Simulation summary

Crystal, Symmetry, Method, DOS within ~0.4 eV of E_F [states/eV per atom], Spin polarization P close to the Fermi level [%], Largest atomic spin magnetic moment [μB]
Co2Cu, I4/mmm, AM05, 1.063, -48.97, 1.465